Simulation summary

Calculations on a two-dimensional (2D) nanosheet of Pt2SSe3 with WC (remark: doubtful) yield a CBM depth below vacuum of 4.52 eV. Calculations on the (11-20) surface of Cs2SiH6 (P-3m1) (8.6 Å film) with DFT (r2SCAN) yield a CBM depth below vacuum of 1.64 eV. Calculations on a two-dimensional (2D) nanosheet of zirconium tin selenide ZrSn2Se6 (P-31m) (1 layer) with r²SCAN+D3(BJ) yield a CBM depth below vacuum of 5.78 eV. Calculations on V_S^0 (site 4 of 4) in a sheet of hafnium platinum sulfide Hf3PtS8 (36-atom cell) with hybrid DFT (HSE06) (remark: doubtful) yield a CBM depth below vacuum of 4.73 eV.